First-principles data

- NiPd2PtSi4 (space group Pm), applied [001]–[010] shear of +1.12%: PBEsol average nearest-neighbor distance 2.373 Å, shortest bond length from Si to its first coordination sphere 2.342 Å, longest Si bond length in the first coordination shell 2.803 Å
- CdSiAs2 (space group I-42d), fixed ZnSiAs2 cell: r2SCAN average nearest-neighbor distance 2.351 Å, mean distance d_avg of the 4 nearest atoms from the Cd site 2.538 Å
- CuScAsCl (space group R3m), on the lattice of CuAlAsCl: PBE+D3(BJ) average nearest-neighbor distance 2.508 Å, mean distance d_avg of the 6 nearest atoms from the Sc site 2.594 Å
- AlIn5N6 (space group P-4m2), under biaxial strain of +2.25% in the (001) plane, other dimensions fixed: r2SCAN average nearest-neighbor distance 2.136 Å, shortest bond length from N to its first coordination sphere 1.984 Å, longest N bond length in the first coordination shell 2.194 Å
- ZrSeTe, 2D sheet, fixed TiSeTe cell: PBEsol average nearest-neighbor distance 2.705 Å, vertical distance between the top and bottom atoms 3.630 Å, mean distance d_avg of the 6 nearest atoms from the Zr site 2.748 Å
- Fe2NF2Cl (space group Pmmm), fixed Ti2NF2Cl cell: PBEsol average nearest-neighbor distance 2.060 Å, mean distance d_avg of the 4 nearest atoms from the Fe site 1.947 Å
- GeSiO4 (space group Cmmm), +1.5% uniaxial strain along [100], other dimensions held: PBEsol average nearest-neighbor distance 1.820 Å, shortest bond length from Si to its first coordination sphere 1.797 Å, longest Si bond length in the first coordination shell 1.830 Å
- Hg2MnTe3 (space group Cm), applied [010]–[001] shear of +3%: LDA average nearest-neighbor distance 2.690 Å, shortest bond length from Mn to its first coordination sphere 2.611 Å, longest Mn bond length in the first coordination shell 2.667 Å